Simulation summary

According to optB86b-vdW on r2SCAN geometries, vacancy-assisted tin migration in RuSi (space group Pm-3m) (on the Si sublattice, in a pair with one Si vacancy) (remark: the same calculation in r2SCAN missed its lab check) has an activation energy of diffusion at a fixed vacancy concentration of 2.04 eV.